Simulation summary

orthorhombic Al₂CTe (Pna2₁) was studied in r2SCAN meta-GGA (remark: without LO-TO splitting), where its highest Γ-point phonon frequency equals 717 cm-1. monoclinic AgCuP₄ (P2₁/c) (temperature: 300) was studied in Boltzmann equation in r2SCAN, where its r2SCAN BTE lattice thermal conductivity at 300 K, averaged over x, y and z equals 1.05 W/m-K, its r2SCAN BTE phonon thermal conductivity κph in the direction of poorest heat conduction at 300 K equals 0.80 W/m-K, its κL anisotropy (max/min) at 300 K from the r²SCAN phonon BTE equals 1.60, its average frequency-normalised phonon linewidth at 300 K (Boltzmann transport, r2SCAN) equals 3.20 % and its wave-like tunneling fraction of the lattice thermal conductivity at 300 K from the Boltzmann transport equation with r2SCAN equals 18.00 %. orthorhombic AlGe₈Sb (Imm2) was studied in HSE06 hybrid DFT, where its theoretical bandgap equals 0.6 eV. trigonal Zr₂MgN₃ (P3̄m1) was studied in r2SCAN+rVV10, where its theoretical bandgap equals 0.0 eV. Within SCAN, orthorhombic Ir₂LaB₂ (Fddd) is found to have a formation energy from the elements of -0.9 eV atom⁻¹. cubic Al₂CuTa₃C (Fd3̄m) was studied in r2SCAN meta-GGA, where its ρ equals 11.30 g/cm³, its E_compound − E_competing phases equals -11 meV per atom, its cohesive energy equals 6.61 eV atom⁻¹ and its electronic density of states at the Fermi level N(EF) equals 0.33 per eV per atom. tetragonal Al₂S₃ was studied in r2SCAN meta-GGA, where its G-modulus equals 45 GPa and its elastic modulus (E) equals 113 GPa. trigonal Hf₂ON₂ (P3̄c1) was studied in r2SCAN meta-GGA, where its formation energy from the elements equals -2.4 eV atom⁻¹.